Calculated properties

zinc-blende BP (F-43m), Cd_B center | DD-RSH-CAM | distance from the Cd atom to its nearest neighbour, P (charge +1): 2.28 Å | displacement of the Cd atom from the lattice site (charge +1): 0.08 Å | distance from the Cd atom to its nearest neighbour, P (charge 0): 2.28 Å | displacement of the Cd atom from the lattice site (charge 0): 0.08 Å